First-principles data

crystal; space group; system; functional; result
hydroxylated α-Al2O3(0001), with 15.3 bridging OH per nm²; -; "W atom (in a molecule with no bond to the surface; bonded to 4 N) of intact adsorbed W(NtBu)2(NMe2)2, coverage 0.73 per nm²"; r²SCAN+rVV10; "distance from W to its nearest bonded N neighbour 1.77 angstrom; max. W-N bond distance 1.97 angstrom; height relative to the topmost heavy atom of the surface before adsorption 4.6 angstrom"
AlAs (aluminum arsenide); F-43m; relaxed [100] tensile loading at a fixed hydrostatic pressure of 8 GPa, with the pressurized crystal as the stress and strain reference; r²SCAN; "enthalpy change ΔH at a tensile strain of 15% 139.4 meV/atom; enthalpy change ΔH at a tensile strain of 17.5% 192.6 meV/atom; enthalpy change ΔH at a tensile strain of 20% 254.6 meV/atom"